DFT results

Ru(acac)3* → Ru(acac)2* + acac* step on ruthenium (0001) bearing 3.1 adsorbed C2H5 per nm², 1.59 nm² cell, acac: acetylacetonate by harmonic transition-state theory on optB88-vdW//rev-vdW-DF2 (remark: the same calculation in rev-vdW-DF2 missed its lab check on clean surfaces' barriers; a lower path may have been missed; only an estimate, as no saddle converged; may be too fast, as any rise to the separated fragments isn't counted) → decadic logarithm of the forward rate coefficient in s⁻¹ at 200 °C -0.4, decadic logarithm of the forward rate coefficient in s⁻¹ at 300 °C 2.1, decadic logarithm of the forward rate coefficient in s⁻¹ at 400 °C 3.8
the reaction Rh(cod)(Cp)* → Rh(cyclo[CH2CH2CHCHCH2CHCHCH])(Cp)* + H* on Rh(211) precovered with 1.1 (Cp) per nm², 1.78 nm² cell, cod: 1,5-cyclooctadiene by harmonic transition-state theory on r2SCAN+rVV10//rev-vdW-DF2 (remark: the same calculation in rev-vdW-DF2 missed its lab check on clean surfaces' barriers; an adsorbate's ring lies on the surface, and has nearly left its metal; the slab's lower magnetic state isn't used; may be too fast, as any rise to the separated fragments isn't counted) → decadic logarithm of the forward rate coefficient in s⁻¹ at 200 °C 7.0, decadic logarithm of the forward rate coefficient in s⁻¹ at 300 °C 8.1, decadic logarithm of the forward rate coefficient in s⁻¹ at 400 °C 8.9
Ir(acac)3* → Ir(acac)2* + acac* step on iridium (111) bearing 3.7 adsorbed CO per nm², 1.61 nm² cell, acac: acetylacetonate by harmonic transition-state theory on r2SCAN+rVV10//rev-vdW-DF2 (remark: the same calculation in rev-vdW-DF2 missed its lab check on clean surfaces' barriers; DFT didn't follow the whole path; may be too fast, as any rise to the separated fragments isn't counted) → decadic logarithm of the forward rate coefficient in s⁻¹ at 200 °C -2.3, decadic logarithm of the forward rate coefficient in s⁻¹ at 300 °C 0.5, decadic logarithm of the forward rate coefficient in s⁻¹ at 400 °C 2.4
step MoCl4* + B* → MoCl3* + BCl* on Mo(321) with a preadsorbed B coverage of 16.2 nm⁻², 1.11 nm² cell by harmonic transition-state theory on r2SCAN+rVV10//rev-vdW-DF2 (remark: the same calculation in rev-vdW-DF2 missed its lab check on clean surfaces' barriers; a pose with a barely broken bond is lower; an adsorbed state may be short-lived; it may split as it lands; the search may have missed a lower arrangement of the layer; only an estimate, as no saddle converged; may be too fast, as any rise to the separated fragments isn't counted) → lg(k_f/s⁻¹) at 200 °C, site-normalised, unit coverages 11.9, lg(k_f/s⁻¹) at 300 °C, site-normalised, unit coverages 12.1, lg(k_f/s⁻¹) at 400 °C, site-normalised, unit coverages 12.3